AuAgK2S2 in P-6m2, No. 187, P-6m2 ordering, 50% unlike pairs; r²SCAN; mean atomic volume 24.8 Å^3/atom